Calculated properties

With r2SCAN, we obtain for NbCrAlC (P-6m2) an a of 2.990 angstrom, a c lattice constant of 13.24 angstrom, a density of 5.956 g/cm^3, a mean nearest-neighbor separation of 2.225 angstrom, a minimum first-shell coordination distance d_min of Nb of 2.178 angstrom and a distance from Nb to its farthest first-shell neighbor of 2.178 angstrom.